WMo2S2Se4 in Cm, sheet, 1 layer by optB88-vdW => harmonic average of the effective mass of holes over crystal directions 0.599 m₀